1. adsorbate-free W(110), surface W atom (bonded to H and 10 W, and to Si of the adsorbate; 0.1 Å above the adsorbate-free surface's top heavy atom; one of 6 alike) beside reacted trisilylamine (split into H8NSi3 (on W) and H (on W)), adsorption density 0.88 nm⁻²: r2SCAN+rVV10 (remark: other products may be lower) W–H bond length 1.82 Å, minimum bond distance r_min(W–W) 2.71 Å, d_max(W–W) 3.18 Å, r(W_surf–Si_ads) 2.57 Å